With rev-vdW-DF2, we obtain for CCHCC adsorbed on Mo(110) a shortest C–Mo bond length between adsorbate and surface of 2.07 angstrom, a max. C-C bond length (adsorbate) of 1.45 angstrom and a C-H bond length of the adsorbed species of 1.10 angstrom.